{"formula": "α-Al2O3", "sg": "R-3c", "case": "Os on Al's site, charge +1, spin 1, about C1 symmetry, nucleus: O with 3 Al at 1.85 to 2.00 Å and 1 Os at 1.98 Å, 1.98 Å from the atom with the most spin", "xc": "r2SCAN on HSE06 geometries", "remark": "not fully relaxed", "¹⁷O NQCC [MHz]": -3.60, "spin density integrated over the atom's Voronoi cell [electrons]": 0.080}
{"formula": "monoclinic ZrO2", "sg": "P21/c", "case": "Hf on Zr's site next to Ta on Zr's site, charge 0, spin 1/2, about C1 symmetry, nucleus: O with 3 Zr at 2.17 to 2.25 Å and 1 Ta at 2.23 Å, 2.23 Å from the atom with the most spin", "xc": "r2SCAN on HSE06 geometries", "¹⁷O NQCC [MHz]": -1.42, "spin density integrated over the atom's Voronoi cell [electrons]": 0.025}